First-principles data

Crystal	Space group	System	Functional	Remark	Result	experimental value
SnGe2Si5	Amm2	Ga substituting for Sn, 1 in 4	DFT (LDA)	-	calculated HOMO-LUMO gap 0.000 eV	-
Hf1 Se3 Te3 Zr2	-	As_Te center (site 3 of 3) in a sheet, on 1 of 9 sublattice sites	DFT-HSE06	doubtful: it includes the strain energy of another functional's geometry	energy of substitution 1.07 eV	-
Co4 Cu1 Ti3	R-3m	neutral V_Co center (next to 6 Co, 1 Cu and 7 Ti), pure-element reservoirs, 32-atom supercell	optB88-vdW	doubtful: it includes the strain energy of another functional's geometry	energy of formation 1.26 eV	-
Ag3 Au2 Zn6(100)	C2/m	slab thickness = 6.2 Å	DFT-PBEsol	-	calculated band gap 0.00 eV	-
B11 TiAg	P4/nmm	K substituting for Ti, 1 in 16	PET-OMat-S (machine-learned potential)	-	energy of substitution 4.36 eV	-
O1 Pb2 Sn1 Sr1	P4/mmm	-	DFT-r2SCAN	-	B0 56 GPa	-
Ru1 Si1 Zr1	Cc	neutral V_Zr center (9-fold site), 36 atoms/cell	DFT-HSE06	-	DOS near EF (about ±0.4 eV) 0.286 states/eV per atom	-
Co1 Ge2 Ir2 Pt1 Si6	Pm	-	DFT-r2SCAN	-	volume per atom 15.2 Å^3/atom	-
N4 Si1 Sn1 Zn2	I-4	Bi_Sn center, on 1 of 5 sublattice sites	DFT-HSE06	-	energy of substitution 3.09 eV	-
Ag2 Ba2 Ca3(110)	C2/m	slab thickness = 8.4 Å	DFT-HSE06	-	calculated band gap 0.00 eV	-
Nb5W4Al	P4/mmm	(101) surface, 9.5 Å film	PET-MAD-S 1.6 (machine-learned potential)	-	specific surface energy 2.99 J m⁻²	-
Ag1 Pt1(010)	Pmmn	slab thickness = 7.1 Å	rMS-RPBEl	-	work function 4.96 eV	-
LaIr2Al3	P6/mmm	-	TPSS	-	DOS near EF (about ±0.4 eV) 0.589 states/eV per atom	-
Sc2Si3	Fdd2	(100) surface, 9.0 Å film	N12-SX	doubtful: it includes the strain energy of another functional's geometry	specific surface energy 1.49 J m⁻²	-
bixbyite yttrium oxide	-	-	DFT-r2SCAN	-	ΔHf -3.89 eV/atom	formation enthalpy = -455.4 kcal/mol (cubic, 298 K)
Rb2MgCdF6	P4/mmm	O substituting for F (next to 2 Cd), 1 in 18	r2SCANh	doubtful	calculated widest DOS gap near the Fermi level EF 3.115 eV	-